formula & space group & method & remark & result \\
\hline
Mg$_6$InBi$_5$ & P$\bar{1}$ & r²SCAN+rVV10 & - & electric field gradient V$_{zz}$ at In -28.6 ×10²¹ V/m²; In quadrupolar asymmetry parameter η$_Q$ 0.84; magnitude of e²qQ/h at the In site 534 MHz; highest zero-field quadrupole resonance frequency of the In nuclei 83.8 MHz \\
Er1 K4 Se8 Tb3 & R-3m, #166 & r²SCAN+rVV10 & - & E$_{form}$ -2.1 eV atom⁻¹ \\
TaRuPt$_2$ & P4/mmm & r²SCAN & - & shortest Pt–Pt bond length 2.73 Å; shortest Ta–Ru distance 2.73 Å \\
ZrBrCl2 & Amm2 & r²SCAN+rVV10 & - & electric field gradient V$_{zz}$ at Zr -13.7 ×10²¹ V/m²; Zr quadrupolar asymmetry parameter η$_Q$ 0.04; magnitude of e²qQ/h at the Zr site 58.2 MHz; highest zero-field quadrupole resonance frequency of the Zr nuclei 17.5 MHz; electric field gradient V$_{zz}$ at Br -8.66 ×10²¹ V/m²; Br quadrupolar asymmetry parameter η$_Q$ 0.80 \\
C$_4$H$_{12}$GaNO & P2$_1$/c & r²SCAN+rVV10 & - & E$_{form}$ -0.2 eV atom⁻¹ \\
CrNp$_8$S$_{17}$ & C2/m & r²SCAN & - & volume 22 Å3/atom \\
TlTcH$_2$Br$_8$ & C2/m & r²SCAN+rVV10 & - & absolute value of the spin moment μ$_S$ at the Tc site (SOC included) 1.80 μB \\
VFeCu & Cmcm & r²SCAN & - & lightness in the CIE L*a*b* color space 77; a* (CIELAB colour) 1; yellowness (b*) 1; chroma (C*$_{ab}$) 1 \\
Rb$_2$LiVO$_4$ & Cmc2$_1$ & r²SCAN + SOC & - & spin-splitting energy ΔE (VB) 0.00 meV; CB spin splitting 0.00 meV \\
MgTaPd$_4$ & C2/m & r²SCAN & - & average interband contribution to Im(ε) in the 800–2500 nm range 40 \\
Ca$_2$AgIn$_5$ & I4/mmm & r²SCAN & - & number of electrons in occupied 4d states per Ag atom 9.8; E$_F$-referenced center of mass of the occupied Ag 4d partial DOS -4.72 eV; number of electrons in occupied 5s states per In atom 1.3; E$_F$-referenced center of mass of the occupied In 5s partial DOS -5.12 eV; number of electrons in occupied 5p states per In atom 2.3; E$_F$-referenced center of mass of the occupied In 5p partial DOS -2.57 eV \\
Cu$_3$Cr$_4$S$_8$ & R3m & r²SCAN & - & E$_{form}$ -0.8 eV atom⁻¹ \\
NiVSbO$_6$ & P$\bar{3}$1c & r²SCAN+U & - & electron effective mass in the ab plane 1.4 mₑ; electron effective mass m$_e$* along the c direction 17 mₑ \\
La$_5$YAg$_6$ & Cmmm & r²SCAN & - & real part of the dielectric constant at a wavelength of 633 nm -3.5; Im(ε) at 633 nm 10 \\
CaNi$_4$Cu & P$\bar{6}$m2 & r²SCAN & metallic, and in good metals electrons carry most of the heat & K/μ 1.99; speed of longitudinal sound waves 5.69 km s⁻¹; sound velocity v$_T$ (shear mode) 3.12 km s⁻¹; average sound velocity 3.48 km s⁻¹; Debye characteristic temperature 434 K; κ$_{min}$ 1.2 W m-1 K-1 \\
Y$_2$RuGe$_2$ & C2/m & r²SCAN & - & volume 21 Å3/atom \\
YIr$_2$O$_6$ & P$\bar{3}$1m & r²SCAN & - & magnetization M 0.0 μ_B/atom \\
Cs$_2$Ru(NO)Cl$_5$·2H$_2$O & P2$_1$/c & HSE & - & calculated E$_g$ (direct) 3.47 eV; calculated energy gap including spin-orbit interaction 3.45 eV \\
Ni$_3$PtSi$_4$ & Pm & r²SCAN & - & worst-axis ρ$_{0λ}$ 20.8 ×10⁻¹⁶ Ω m² \\
Ag2PS5 & Cm & r²SCAN+rVV10 & - & calculated band gap E$_g$ 0.0 eV \\
Ta$_2$WMn & Pmma & r²SCAN & - & mean Bader charge on tantalum atoms 0.71 e; mean Bader charge on tungsten atoms -0.79 e; mean Bader charge on manganese atoms -0.64 e \\
C$_3$H$_4$Cl$_2$CuN$_2$S & P2$_1$/c & r²SCAN+rVV10 shifted to the HSE06 gap & - & photon energy hν at the 1 per micron onset of direct absorption 3.42 eV; calculated optical absorption onset relative to E$_g$ 0.07 eV; photon energy hν at the 10 per micron onset of direct absorption 4.64 eV; absorption coefficient at 589 nm from direct transitions 0.00 per μm; theoretical maximum power conversion efficiency of a 0.5 μm thick solar cell from direct absorption 1.3 % \\
Rh3Si & Pnma & r²SCAN & - & plasma frequency 3.21 eV; root-mean-square Fermi velocity 3.17 ×10⁵ m/s; ρ$_0$ × λ 16.2 ×10⁻¹⁶ Ω m²; plasma frequency along the direction where it is lowest 2.78 eV; largest intraband plasma frequency 3.92 eV; ρ$_{0λ}$ along the best axis 11.4 ×10⁻¹⁶ Ω m² \\
Nb$_5$In & P4/mmm & r²SCAN & - & real part of the dielectric constant at a wavelength of 633 nm -5.2; Im(ε) at 633 nm 26 \\